DFT results

According to DFT-PBE, AlH<sub>4</sub>Tl (I4/mcm) has a calculated energy band gap of 0.00 eV.

At the HSE06@PBE level, BaCdFP (P4/nmm) (+4.5% (001) biaxial strain, out-of-plane dimension fixed) shows a calculated energy band gap of 1.63 eV.